DFT results

Task: estimate the r²SCAN result for SnInCu6 (Fm-3m, cubic).
Answer: E_form 0.05 eV per atom

Task: estimate the r²SCAN+SOC result for In2GaAlSb2As2 (P1) (remark: doubtful: it includes the strain energy of another functional's geometry).
Answer: E_form -0.34 eV per atom

Q: What does TPSS give for W2BaK2O8 (R-3m, rhombohedral) (remark: doubtful: it includes the strain energy of another functional's geometry)?
A: The E_form is -2.34 eV per atom.

Q: What does GGA-PBEsol give for PbNa2GeTeSe3 (Cm, monoclinic)?
A: The E_form is -0.62 eV per atom.

Task: estimate the TPSS result for IrTiGe (P-6m2, hexagonal).
Answer: E_form -0.74 eV per atom

Q: What does GGA-PBEsol give for GaAgMg2Ba (I4mm, tetragonal) (remark: doubtful: it relaxed to a cell whose proportions differ from the given one's by over 8%)?
A: The E_form is -0.27 eV per atom.

Task: estimate the HSE06 result for YSc2 (R-3m).
Answer: E_form 0.06 eV per atom

Task: estimate the r²SCAN+D3(BJ) result for Y2SeO5 (Aem2, orthorhombic).
Answer: E_form -2.82 eV per atom

Q: What does LDA give for Ir2WSi2 (P-3m1, trigonal)?
A: The E_form is -0.21 eV per atom.

Q: What does optB88-vdW give for AlGaNAs (P-4m2, tetragonal) (remark: doubtful: it includes the strain energy of another functional's geometry)?
A: The E_form is -0.52 eV per atom.

Task: estimate the r²SCAN result for BaCa2SeO6 (R-3).
Answer: E_form -2.20 eV per atom

Q: What does MACE-MPA-0 (machine-learned potential) give for GaZnLa (Ima2, orthorhombic)?
A: The E_form is -0.54 eV per atom.

Task: estimate the r²SCAN result for CuCd2MgO4 (R3m, rhombohedral).
Answer: E_form -1.36 eV per atom

Task: estimate the GGA-PBEsol result for TiTlAuAg2Se4 (P-42m, tetragonal).
Answer: E_form -0.42 eV per atom

Task: estimate the SevenNet-l3i5 (machine-learned potential) result for TaNbC (Fmmm).
Answer: E_form -0.13 eV per atom

Q: What does TM give for Al2InPAs2 (I-4m2, tetragonal)?
A: The E_form is -0.34 eV per atom.

Q: What does HSE06 give for Ga3Rh2Ir (P4/mmm, tetragonal)?
A: The E_form is -0.81 eV per atom.

Task: estimate the HSE06 result for GeSn3S7Se (P3m1, trigonal) (remark: doubtful: it includes the strain energy of another functional's geometry).
Answer: E_form -0.34 eV per atom

Q: What does r²SCAN give for InPb2O3F (P4/nmm, tetragonal)?
A: The E_form is -1.62 eV per atom.

Task: estimate the PET-OMAD-S (machine-learned potential) result for AgZnCaBa (Amm2, orthorhombic).
Answer: E_form -0.18 eV per atom

Task: estimate the r²SCAN+SOC result for TiNb2Ru3 (P4/mmm).
Answer: E_form -0.44 eV per atom

Q: What does LDA give for CrZnSn2O6 (R3) (remark: doubtful: it includes the strain energy of another functional's geometry)?
A: The E_form is -1.70 eV per atom.

Task: estimate the PET-OMat-S (machine-learned potential) result for CuTlSe2 (I-42d).
Answer: E_form -0.23 eV per atom
Experiment gives it a formation enthalpy of -0.2537 eV/atom (298 K, EMF).

Q: What does AM05 give for SnAlRe (P4/nmm, tetragonal) (remark: doubtful: it includes the strain energy of another functional's geometry)?
A: The E_form is 0.00 eV per atom.